First-principles data

[PBEsol] Li₄IrO₄ (I4/m) (remark: not the ground state; doubtful): hole mass (harmonic mean over directions) = 6.157 m_e
[HSE06] Al₃As₂Sb (101̄0) surface (P6₃mc), 3.6 Å slab: calculated smallest direct gap = 2.499 eV
[mBEEF] Ni₂AgAl₃ (P3m1), neutral vacancy on the Ni sublattice (6-fold site), supercell of 24 atoms: density of states within about 0.4 eV of the Fermi level = 0.475 states/eV per atom
[r2SCAN+SOC] ZrZn₃ (P6₃/mmc), Sc substituting for Zr, site fraction 1/6: density of states within about 0.4 eV of the Fermi level = 0.381 states/eV per atom
[r2SCAN+SOC] Sc₄Rh₇Ge₆ (Im3̄m): density of states within about 0.4 eV of the Fermi level = 0.413 states/eV per atom
[r2SCAN+D3(BJ)] ZrSn₃Se₈ (P2/m), two-dimensional (2D) nanosheet, layer count 1: electron affinity = 5.89 eV
[PBEsol+SOC] Pb₂UCoO₆ (Fm3̄m) (remark: doubtful): calculated band gap = 0.00 eV
[r2SCAN+SOC] ZrNb₂Mo (110) surface (P4/mmm), 6.8 Å slab: density of states within about 0.2 eV of the Fermi level = 1.183 states/eV per atom
[PBEsol] HfZr₂C₃ (P3̄m1): volume = 12.6 Å³/atom
[PBEsol] SrNa₂SeS (C2/m): density = 3.163 g/cm³, mean distance to the nearest neighbour = 2.826 Å, lattice constant a = 16.61 Å, lattice constant b = 4.494 Å, lattice constant c = 7.785 Å, β of the conventional cell = 117.9 °
[r²SCAN] TiPd₃ (100) surface (I4/mmm), 3.9 Å slab: surface energy = 1.94 J/m2
[HSE03] VMo₂TaS₈ (P3m1), neutral vacancy on the S sublattice (site 6 of 8), supercell of 36 atoms (remark: doubtful): net spin moment of the cell = 5.28 μB
[PET-OMat-S (machine-learned potential)] Rh2PdSb (I4/mmm), Pt substituting for Rh, 1 in 16: substitution energy = 0.03 eV
[r²SCAN] Pd₈CuGe₂ (001) surface (Immm), 11.5 Å slab: mean distance to the nearest neighbour = 2.545 Å, distance between the film's outermost nuclei = 9.844 Å, shortest distance between two atoms = 2.471 Å
[PBEsol] HfS₂Cl₂, two-dimensional (2D) nanosheet: electron affinity = 4.28 eV
[WC] YSc2RhAl3Si2 (Amm2), neutral Si vacancy, 36-atom cell, from the pure elements (remark: doubtful: it includes the strain energy of another functional's geometry): defect formation energy = 2.70 eV
[HSE06] AuSb (Pnma), (100) surface, 12.3 Å film (remark: doubtful: it includes the strain energy of another functional's geometry): surface energy = 0.59 J/m2
[r²SCAN] LiGaSi (F-43m): energy of formation = -0.21 eV/atom
[HSE06] ZrPd₂Ag (110) surface (P4/mmm), 7.3 Å slab: calculated band gap = 0.00 eV
[PBEsol] B₁₃C₂ (R3̄m), N substituting for B (next to 5 B and 1 C), site fraction 1/52: density of states within about 0.4 eV of the Fermi level = 0.166 states/eV per atom
[HSE12s] Hf₂Ta₂C₃ (P1̄): density of states within about 0.4 eV of the Fermi level = 0.233 states/eV per atom
[r2SCAN+SOC] Hf₃Co₄Ge₂Si₂ (C2/m): density of states within about 0.4 eV of the Fermi level = 0.592 states/eV per atom
[mBEEF] LaRhAsO (P4/nmm) (remark: doubtful: it includes the strain energy of another functional's geometry): energy of formation = -2.23 eV/atom
[PBEsol+DMFT] LaCuW₂O₈ (P1̄), P substituting for O (site 7 of 8), site fraction 1/16: largest lasting moment of a d shell in the paramagnet = 0.026 μB, largest instantaneous moment of a d shell = 0.309 μB
[HSE06] Ti₃Zn₂N (P4₁32): density of states within about 0.4 eV of the Fermi level = 0.721 states/eV per atom
[PET-OMat-S (machine-learned potential)] ordered In₀.₂₅Ga₀.₇₅As₀.₂₅P₀.₂₅Sb₀.₅ (I2₁2₁2₁): volume = 27.5 Å³/atom
[vdW-DF3-opt1] Nb₃B₂ (P4/mbm), Mg substituting for Nb (12-fold site), site fraction 1/18: density of states within about 0.4 eV of the Fermi level = 0.353 states/eV per atom
[PBEsol] dibarium silicide (P31m), Bi substituting for Si (3-fold site), site fraction 1/9: substitution energy = -1.39 eV
[BEEF-vdW] Au₅Ag₆Zn (001) surface (Immm), 18.1 Å slab (remark: doubtful): density of states within about 0.2 eV of the Fermi level = 0.297 states/eV per atom
[vdW-DF2] Sr2Ba3CaN2Sb2 (Fmmm): volume = 31.9 Å³/atom
[r²SCAN] PdCuAl₂ (P4/mmm), neutral Cu on the Pd site, 32-atom cell, chemical potentials of the pure elements: defect formation energy = 1.48 eV
[PBEsol] Mg₄La₂PtAg (Amm2), neutral vacancy on the La sublattice (next to 3 Ag and 10 Mg), 32-atom cell, chemical potentials of the pure elements: defect formation energy = 1.96 eV